First-principles data

r2SCAN predicts that a Zn atom (bonded to 4 O; 3.88 Å from the defect) at interstitial H (charge -1; as a hydroxyl; nearest metals Zn at 2.5 Å, Zn at 2.5 Å, Ga at 2.7 Å, In at 2.9 Å and Ga at 3.0 Å) in am-InGaZnO4 (remark: not checked against measurements; a learned potential made the glass; it may ionize in a larger cell; metals trap two of the electrons, and in HSE06 such forms are almost never as stable as charge +1; without the cell's charged background, about 0.2 eV higher per unit of positive charge; with the core hole its sign may differ) has an initial-state chemical shift of the Zn 1s binding energy from its mean in the defect-free film of -0.11 eV and a Zn 1s binding energy shift in the initial-state approximation, relative to the same atom without the defect of -0.02 eV.
r2SCAN predicts that a Zn atom (bonded to 5 O; 2.44 Å from the defect) at interstitial H (charge +1; as a hydroxyl; nearest metals Zn at 2.4 Å, Zn at 2.4 Å, Zn at 2.4 Å, In at 2.5 Å and In at 2.7 Å) in non-crystalline In-Zn oxide of metal composition In:Zn = 1:3 (remark: not checked against measurements; a learned potential made the glass; without the cell's charged background, about 0.2 eV higher per unit of positive charge; with the core hole its sign may differ) has an initial-state chemical shift of the Zn 1s binding energy from its mean in the defect-free film of -0.37 eV and a Zn 1s binding energy shift in the initial-state approximation, relative to the same atom without the defect of 0.11 eV.
r2SCAN predicts that a Zn atom (bonded to 4 O; 3.47 Å from the defect) at an O vacancy holding one H (charge +1; as H on metal; the missing O was bonded to 3 In and 1 Zn; nearest metals In at 2.0 Å, In at 2.3 Å, In at 2.5 Å, Zn at 2.6 Å and Zn at 2.6 Å) in non-crystalline In-Zn oxide of metal composition In:Zn = 1:1 (remark: not checked against measurements; a learned potential made the glass; without the cell's charged background, about 0.2 eV higher per unit of positive charge; with the core hole its sign may differ) has an initial-state chemical shift of the Zn 1s binding energy from its mean in the defect-free film of 0.28 eV and a Zn 1s binding energy shift in the initial-state approximation, relative to the same atom without the defect of 0.06 eV.
r2SCAN predicts that a Zn atom (bonded to 4 O; 2.52 Å from the defect) at interstitial H (charge -1; as a hydroxyl; nearest metals Ga at 2.4 Å, Zn at 2.5 Å, Zn at 2.5 Å, Zn at 2.6 Å and Zn at 3.0 Å) in non-crystalline Ga-Zn oxide of metal composition Ga:Zn = 1:2 (remark: not checked against measurements; a learned potential made the glass; it may ionize in a larger cell; metals trap two of the electrons, and in HSE06 such forms are almost never as stable as charge +1; without the cell's charged background, about 0.2 eV higher per unit of positive charge; with the core hole its sign may differ) has an initial-state chemical shift of the Zn 1s binding energy from its mean in the defect-free film of 0.36 eV and a Zn 1s binding energy shift in the initial-state approximation, relative to the same atom without the defect of 0.22 eV.
r2SCAN predicts that a Zn atom (bonded to 5 O; 2.58 Å from the defect) at interstitial H (charge +1; as a hydroxyl; nearest metals Zn at 2.5 Å, Zn at 2.6 Å, In at 2.8 Å, Zn at 2.9 Å and Zn at 3.0 Å) in amorphous In-Ga-Zn-O (In:Ga:Zn = 2:1:2) (remark: not checked against measurements; a learned potential made the glass; without the cell's charged background, about 0.2 eV higher per unit of positive charge; with the core hole its sign may differ) has an initial-state chemical shift of the Zn 1s binding energy from its mean in the defect-free film of 0.35 eV and a Zn 1s binding energy shift in the initial-state approximation, relative to the same atom without the defect of 0.38 eV.